DFT results

[PBEsol+DMFT at 600 K with a fixed double counting, paramagnetic] KSe3V3 (P21/m, monoclinic): paramagnetic DMFT band gap = 0.0 eV, effective mass enhancement from dynamical mean-field theory = 2.30, γ per formula unit (DMFT) = 39.2 mJ/(mol K²), largest DMFT instantaneous local moment m_inst along the spin quantisation axis = 2.13 μ_B, max. long-lived local moment mz (DMFT, PM phase) = 1.10 μ_B
[r2SCAN+DMFT at 600 K with a fixed double counting, paramagnetic] Nb2Fe3Co (P63/mmc), double counting: fixed, kelvin: 600: paramagnetic DMFT band gap = 0.0 eV
[r2SCAN+DMFT at 600 K with a fixed double counting, paramagnetic] Fe3Mn5 (Cmmm, orthorhombic): paramagnetic DMFT band gap = 0.0 eV, largest DMFT instantaneous local moment m_inst along the spin quantisation axis = 2.78 μ_B, long-time local moment from DMFT = 2.00 μ_B
[r2SCAN+DMFT at 600 K with a fixed double counting, paramagnetic] Al3Mn (P42/mnm, tetragonal), double counting: fixed, bands: r2scan, kelvin: 600: paramagnetic DMFT band gap = 0.0 eV, max. long-lived local moment mz (DMFT, PM phase) = 0.80 μ_B, largest DMFT instantaneous local moment m_inst along the spin quantisation axis = 1.96 μ_B [experiment: Al3Mn (phase not stated): band gap = 0 eV (metallic, no gap)]
[PBEsol+DMFT at 600 K with a fixed double counting, paramagnetic] Ba2RhGe (R3m): paramagnetic DMFT band gap = 0.0 eV, effective mass enhancement from dynamical mean-field theory = 1.10, γ per formula unit (DMFT) = 13.9 mJ/(mol K²), DMFT instantaneous local magnetic moment = 1.075 μ_B, long-time local moment from DMFT = 0.10 μ_B
[PBEsol+DMFT at 600 K with a fixed double counting, paramagnetic] HfTaC2 (R-3m): paramagnetic DMFT band gap = 0.0 eV, effective mass enhancement from dynamical mean-field theory = 1.03, γ per formula unit (DMFT) = 2.8 mJ/(mol K²), DMFT instantaneous local magnetic moment = 1.611 μ_B, long-time local moment from DMFT = 0.03 μ_B
[PBEsol+DMFT at 600 K with a fixed double counting, paramagnetic] CrNiS4Ti (Cm, monoclinic), double counting: fixed, bands: pbesol, kelvin: 600: paramagnetic DMFT band gap = 0.0 eV, max. long-lived local moment mz (DMFT, PM phase) = 2.99 μ_B, largest DMFT instantaneous local moment m_inst along the spin quantisation axis = 3.26 μ_B
[r2SCAN+DMFT at 600 K with a fixed double counting, paramagnetic] HfNi5 (F-43m, cubic): paramagnetic DMFT band gap = 0.0 eV, largest DMFT instantaneous local moment m_inst along the spin quantisation axis = 1.01 μ_B, max. long-lived local moment mz (DMFT, PM phase) = 0.26 μ_B
[PBEsol+DMFT at 600 K with a fixed double counting, paramagnetic] HfMnP (Pnma): paramagnetic DMFT band gap = 0.0 eV, largest DMFT instantaneous local moment m_inst along the spin quantisation axis = 2.50 μ_B, max. long-lived local moment mz (DMFT, PM phase) = 1.76 μ_B
[r2SCAN+DMFT at 600 K with a fixed double counting, paramagnetic] MnFeGa2 (P4/mmm): paramagnetic DMFT band gap = 0.0 eV, largest DMFT instantaneous local moment m_inst along the spin quantisation axis = 3.13 μ_B, long-time local moment from DMFT = 2.78 μ_B
[PBEsol+DMFT at 600 K with a fixed double counting, paramagnetic] CoFe5Ga2 (P-4m2, tetragonal), double counting: fixed, bands: pbesol, kelvin: 600: paramagnetic DMFT band gap = 0.0 eV, max. long-lived local moment mz (DMFT, PM phase) = 2.33 μ_B, largest DMFT instantaneous local moment m_inst along the spin quantisation axis = 2.62 μ_B
[PBEsol+DMFT at 600 K with a fixed double counting, paramagnetic] Al3Pd2Ti (P4/mmm, tetragonal): paramagnetic DMFT band gap = 0.0 eV, effective mass enhancement from dynamical mean-field theory = 1.14, γ per formula unit (DMFT) = 7.5 mJ/(mol K²), DMFT instantaneous local magnetic moment = 1.643 μ_B, long-time local moment from DMFT = 0.24 μ_B
[PBEsol+DMFT at 600 K with a fixed double counting, paramagnetic] L21 Co2MnSi: paramagnetic DMFT band gap = 0.0 eV, largest DMFT instantaneous local moment m_inst along the spin quantisation axis = 3.50 μ_B, max. long-lived local moment mz (DMFT, PM phase) = 3.30 μ_B [experiment: band gap = 0 eV (full-Heusler, metallic, no gap)]
[PBEsol+DMFT at 600 K with a fixed double counting, paramagnetic] FeBeB (Pnma), double counting: fixed, bands: pbesol, kelvin: 600: paramagnetic DMFT band gap = 0.0 eV, effective mass enhancement from dynamical mean-field theory = 2.06, γ per formula unit (DMFT) = 11.7 mJ/(mol K²), long-time local moment from DMFT = 0.48 μ_B, largest DMFT instantaneous local moment m_inst along the spin quantisation axis = 1.72 μ_B
[PBEsol+DMFT at 600 K with a fixed double counting, paramagnetic] CaRh (Pm-3m, cubic), double counting: fixed, bands: pbesol, kelvin: 600: paramagnetic DMFT band gap = 0.0 eV, effective mass enhancement from dynamical mean-field theory = 1.20, γ per formula unit (DMFT) = 3.2 mJ/(mol K²), max. long-lived local moment mz (DMFT, PM phase) = 0.10 μ_B, largest DMFT instantaneous local moment m_inst along the spin quantisation axis = 0.97 μ_B
[r2SCAN+DMFT at 600 K with a fixed double counting and no 4f levels on trivalent Ce, paramagnetic] CeNiBC (P4/nmm): paramagnetic DMFT band gap = 0.0 eV, DMFT instantaneous local magnetic moment = 1.006 μ_B, effective mass enhancement from dynamical mean-field theory = 1.18, long-time local moment from DMFT = 0.05 μ_B, γ per formula unit (DMFT) = 2.9 mJ/(mol K²)
[r2SCAN+DMFT at 600 K with U = 3.1 eV and J = 0.48 eV, paramagnetic] Sr4Nb3O10 (I4/mmm), u: 3.1, j: 0.48, double counting: following, bands: r2scan, kelvin: 600: paramagnetic DMFT band gap = 0.0 eV, effective mass enhancement from dynamical mean-field theory = 1.25, γ per formula unit (DMFT) = 14.2 mJ/(mol K²), largest DMFT instantaneous local moment m_inst along the spin quantisation axis = 1.48 μ_B
[r2SCAN+DMFT at 600 K with a fixed double counting, paramagnetic] Ti2NbSi (P42/n), double counting: fixed, bands: r2scan, kelvin: 600: paramagnetic DMFT band gap = 0.0 eV, effective mass enhancement from dynamical mean-field theory = 1.10, γ per formula unit (DMFT) = 8.4 mJ/(mol K²), max. long-lived local moment mz (DMFT, PM phase) = 0.10 μ_B, largest DMFT instantaneous local moment m_inst along the spin quantisation axis = 1.73 μ_B
[r2SCAN+DMFT at 600 K with a fixed double counting, paramagnetic] Fe7Ni5 (P4/mmm, tetragonal), double counting: fixed, bands: r2scan, kelvin: 600: paramagnetic DMFT band gap = 0.0 eV, max. long-lived local moment mz (DMFT, PM phase) = 2.00 μ_B, largest DMFT instantaneous local moment m_inst along the spin quantisation axis = 2.47 μ_B
[PBEsol+DMFT at 600 K with a fixed double counting, paramagnetic] Mo5Nb6Rh (Immm, orthorhombic): paramagnetic DMFT band gap = 0.0 eV, effective mass enhancement from dynamical mean-field theory = 1.10, γ per formula unit (DMFT) = 17.4 mJ/(mol K²), largest DMFT instantaneous local moment m_inst along the spin quantisation axis = 1.74 μ_B, max. long-lived local moment mz (DMFT, PM phase) = 0.10 μ_B
[PBEsol+DMFT at 600 K with a fixed double counting, paramagnetic] Fe4GaMn (P-1, triclinic): paramagnetic DMFT band gap = 0.0 eV, largest DMFT instantaneous local moment m_inst along the spin quantisation axis = 3.32 μ_B, max. long-lived local moment mz (DMFT, PM phase) = 3.00 μ_B
[PBEsol+DMFT at 600 K with a fixed double counting, paramagnetic] FeMn6N2Zn (P4/mmm, tetragonal): paramagnetic DMFT band gap = 0.0 eV, largest DMFT instantaneous local moment m_inst along the spin quantisation axis = 3.93 μ_B, max. long-lived local moment mz (DMFT, PM phase) = 3.81 μ_B
[r2SCAN+DMFT at 600 K with a fixed double counting, paramagnetic] CRhV2 (P63/mmc, hexagonal): paramagnetic DMFT band gap = 0.0 eV, effective mass enhancement from dynamical mean-field theory = 1.18, γ per formula unit (DMFT) = 8.7 mJ/(mol K²), largest DMFT instantaneous local moment m_inst along the spin quantisation axis = 1.75 μ_B, max. long-lived local moment mz (DMFT, PM phase) = 0.13 μ_B
[PBEsol+DMFT at 600 K with a fixed double counting, paramagnetic] Co4Ge6Sc (R-3m, rhombohedral), double counting: fixed, bands: pbesol, kelvin: 600: paramagnetic DMFT band gap = 0.0 eV, effective mass enhancement from dynamical mean-field theory = 1.30, γ per formula unit (DMFT) = 21.6 mJ/(mol K²), max. long-lived local moment mz (DMFT, PM phase) = 0.20 μ_B, largest DMFT instantaneous local moment m_inst along the spin quantisation axis = 1.42 μ_B
[r2SCAN+DMFT at 600 K with a fixed double counting, paramagnetic] GeSi2Ti5 (Cmcm, orthorhombic), double counting: fixed, bands: r2scan, kelvin: 600: paramagnetic DMFT band gap = 0.0 eV, effective mass enhancement from dynamical mean-field theory = 1.19, γ per formula unit (DMFT) = 11.9 mJ/(mol K²), max. long-lived local moment mz (DMFT, PM phase) = 0.13 μ_B, largest DMFT instantaneous local moment m_inst along the spin quantisation axis = 1.62 μ_B
[r2SCAN+DMFT at 600 K with a fixed double counting, paramagnetic] LuNi2Ge3 (I4/mmm): paramagnetic DMFT band gap = 0.0 eV, effective mass enhancement from dynamical mean-field theory = 1.20, γ per formula unit (DMFT) = 6.9 mJ/(mol K²), largest DMFT instantaneous local moment m_inst along the spin quantisation axis = 0.99 μ_B, max. long-lived local moment mz (DMFT, PM phase) = 0.10 μ_B
[r2SCAN+DMFT at 600 K with a fixed double counting, paramagnetic] Mn2Co4GaGe (R-3m): paramagnetic DMFT band gap = 0.0 eV, largest DMFT instantaneous local moment m_inst along the spin quantisation axis = 3.53 μ_B, max. long-lived local moment mz (DMFT, PM phase) = 3.33 μ_B
[r2SCAN+DMFT at 600 K with a fixed double counting, paramagnetic] Mn5FeCo6 (Cmmm): paramagnetic DMFT band gap = 0.0 eV, largest DMFT instantaneous local moment m_inst along the spin quantisation axis = 3.40 μ_B, max. long-lived local moment mz (DMFT, PM phase) = 3.14 μ_B
[PBEsol+DMFT at 600 K with a fixed double counting, paramagnetic] Hf3Co2Si3 (Cmcm): paramagnetic DMFT band gap = 0.0 eV, effective mass enhancement from dynamical mean-field theory = 1.22, γ per formula unit (DMFT) = 22.4 mJ/(mol K²), DMFT instantaneous local magnetic moment = 1.39 μ_B, long-time local moment from DMFT = 0.20 μ_B
[r2SCAN+DMFT at 600 K with a fixed double counting, paramagnetic] Se2Te4V3 (C2/m, monoclinic): paramagnetic DMFT band gap = 0.0 eV, largest DMFT instantaneous local moment m_inst along the spin quantisation axis = 2.25 μ_B, max. long-lived local moment mz (DMFT, PM phase) = 1.42 μ_B
[PBEsol+DMFT at 600 K with a fixed double counting, paramagnetic] Al7Co2Fe2 (R-3m, rhombohedral), double counting: fixed, bands: pbesol, kelvin: 600: paramagnetic DMFT band gap = 0.0 eV, effective mass enhancement from dynamical mean-field theory = 2.30, γ per formula unit (DMFT) = 44.7 mJ/(mol K²), max. long-lived local moment mz (DMFT, PM phase) = 1.09 μ_B, largest DMFT instantaneous local moment m_inst along the spin quantisation axis = 1.91 μ_B
[PBEsol+DMFT at 600 K with U = 6.5 eV and J = 0.93 eV, paramagnetic] NiO4Os (Cmmm, orthorhombic), u: 6.5, j: 0.93, double counting: following, bands: pbesol, kelvin: 600: paramagnetic DMFT band gap = 0.0 eV, effective mass enhancement from dynamical mean-field theory = 4.53, γ per formula unit (DMFT) = 40.8 mJ/(mol K²), max. long-lived local moment mz (DMFT, PM phase) = 1.11 μ_B, largest DMFT instantaneous local moment m_inst along the spin quantisation axis = 1.57 μ_B